r²SCAN+rVV10 predicts that MgTaCO in P4/nmm has a transport spin polarization (negative if minority spins dominate) of 0.0 %, a r.m.s. velocity on the Fermi surface of 10.11 10⁵ m/s, a smallest principal plasma frequency of 0.31 eV, a ρ0λ of 18.8 10⁻¹⁶ Ω m², a resistivity–mean free path product along the most favorable axis of 12.6 10⁻¹⁶ Ω m² and a largest principal plasma frequency of 6.30 eV.

r2SCAN gives CaRh6Si3B in P-6m2 a V/N of 14 A^3/atom.

phonons alone in PBEsol, at 300 K gives Pd3Be in P4/mmm an electron mean free path λ (300 K) of 22.5 nm.

PBEsol gives SrCo2P2 in I4/mmm (remark: the magnetic order is undecided) a net magnetic moment μ of 0.1 μ_B/atom.